Calculated properties

With DFT-r2SCAN, we obtain for NbV$_3$Cr$_4$Al$_4$ in P$\bar{3}$m1 a decomposition energy ΔE$_d$ (compound minus competing phases) of 43 meV atom⁻¹, a cohesive energy of 4.28 eV atom⁻¹ and a density of states at the Fermi level of 0.34 per eV per atom.